{"compound": "HgZnSeTe", "space_group": "Pmn21", "system": "(100) surface, 8.5 Å film", "method": "DFT-PBEsol", "VBM depth below vacuum [eV]": 5.22}
{"compound": "BaAu2SnSb", "space_group": "I-4m2", "system": "(100) surface, 7.1 Å film", "method": "r2SCAN+D3(BJ)-ATM", "specific surface energy [J m-2]": 0.76}
{"compound": "trigonal discandium carbide", "space_group": "No. 164", "system": "Ca_Sc, 1 in 18", "method": "DFT (r2SCAN)", "density of states within about 0.4 eV of the Fermi energy [states/eV per atom]": 0.710}
{"compound": "monoclinic EuKS4Si", "space_group": "No. 11", "system": "neutral Va_S (site 1 of 3), 28-atom cell, from the pure elements", "method": "DFT-PBEsol", "E_f [eV]": 1.51}
{"compound": "cubic CdHg3S4 (cadmium mercury sulfide)", "space_group": "No. 215", "method": "PBEsol+D3(BJ)", "calculated energy band gap [eV]": 0.00}
{"compound": "trigonal intermetallic Y6RuIn2", "space_group": "No. 157", "system": "Sn_In, 1 in 6", "method": "DFT-PBEsol", "density of states within about 0.4 eV of the Fermi energy [states/eV per atom]": 1.090}
{"compound": "Cd2ZnS2Te", "space_group": "P3m1", "system": "(11-20) surface, 6.2 Å film", "method": "DFT (LDA)", "calculated minimum direct band gap [eV]": 1.691}
{"compound": "NbVMo2B4", "space_group": "Amm2", "system": "(010) surface, 6.3 Å film", "method": "hybrid DFT (HSE06)", "remark": "doubtful: it includes the strain energy of another functional's geometry", "specific surface energy [J m-2]": 4.20}
{"compound": "VW4Si10", "space_group": "Fmmm", "system": "(010) surface, 7.8 Å film", "method": "DFT (r2SCAN)", "work function φ [eV]": 4.54}
{"compound": "monoclinic La8Al2Ge (lanthanum aluminum germanide)", "space_group": "No. 12", "system": "(001) surface plane, 6.7 Å film", "method": "DFT-PBEsol", "work function φ [eV]": 3.06}
{"compound": "KNa2PO3S", "space_group": "Cm", "system": "neutral S-on-P antisite, 32-atom cell", "method": "AM05", "total spin moment ms of the cell [Bohr magnetons]": 1, "max. atomic spin moment ms [Bohr magnetons]": 0.511}
{"compound": "monoclinic intermetallic Mg2Pd3AuZn10", "space_group": "No. 8", "method": "BEEF-vdW", "remark": "doubtful: it includes the strain energy of another functional's geometry", "ΔHf [eV atom⁻¹]": -0.26}
{"compound": "monoclinic Ag2Cr3TaS8 (silver chromium tantalum sulfide)", "space_group": "No. 10", "system": "neutral H_i, 28-atom cell", "method": "DFT (r2SCAN)", "remark": "not the ground state", "total spin moment ms of the cell [Bohr magnetons]": 19, "max. atomic spin moment ms [Bohr magnetons]": 2.892}
{"compound": "NaLi4NBr2", "space_group": "R-3m", "method": "HSE12s", "calculated minimum direct band gap [eV]": 2.579, "directionally averaged hole effective mass (harmonic mean) [m0]": 1.092}
{"compound": "rhombohedral AsOSc2", "space_group": "No. 166", "system": "Cl_O, 25% Cl", "method": "DFT (LDA)", "density of states within about 0.4 eV of the Fermi energy [states/eV per atom]": 0.418}
{"compound": "orthorhombic C2Ge5Si3", "space_group": "No. 44", "method": "DFT (r2SCAN)", "density of states within about 0.2 eV of the Fermi energy [states/eV per atom]": 0.078}
{"compound": "zincblende zinc polonide", "system": "Ag_Zn, 1 in 16", "method": "DFT (r2SCAN)", "unit-cell edge length a [Å]": 6.333, "mean dopant–neighbour distance over the 4 closest atoms [Å]": 2.817, "relative variation of the volume per atom [%]": 0.360}
{"compound": "rhombohedral IO6RbSr2", "space_group": "No. 148", "system": "Te_I, 1 in 4", "method": "DFT (LDA)", "total spin moment ms of the cell [Bohr magnetons]": 0.997, "max. atomic spin moment ms [Bohr magnetons]": 0.118}
{"compound": "HfSnS3Te", "space_group": "Cm", "system": "neutral Hf vacancy (4-fold site), 24-atom cell", "method": "vdW-DF-C09", "density of states within about 0.4 eV of the Fermi energy [states/eV per atom]": 0.085}
{"compound": "tetragonal intermetallic RhNi4 (110)", "space_group": "No. 139", "system": "5.4 Å film", "method": "DFT (r2SCAN)", "work function φ [eV]": 4.89}
{"compound": "orthorhombic intermetallic MoRu6Al5 (001)", "space_group": "No. 71", "system": "12.7 Å film", "method": "DFT (r2SCAN)", "mean nearest-neighbor separation [Å]": 2.566, "extent of the slab's atomic coordinates along the surface normal [Å]": 10.62, "minimum nearest-neighbour distance [Å]": 2.524}
{"compound": "tetragonal Fr2CuF5 (francium copper fluoride)", "space_group": "No. 123", "method": "hybrid DFT (HSE06)", "remark": "doubtful: a reported test of magnetic order or of stability may not show what is said of it", "max. atomic spin moment ms [Bohr magnetons]": 1.235}
{"compound": "tetragonal intermetallic Au8Cu (001)", "space_group": "No. 139", "system": "5.9 Å film", "method": "DFT (r2SCAN)", "remark": "doubtful", "density of states within about 0.2 eV of the Fermi energy [states/eV per atom]": 0.354}
{"compound": "TiSn4S10", "space_group": "P-3m1", "system": "In substituting for Sn (site 2 of 2), 1 in 16", "method": "r2SCAN+D3(BJ)", "remark": "doubtful", "total spin moment ms of the cell [Bohr magnetons]": 0.990}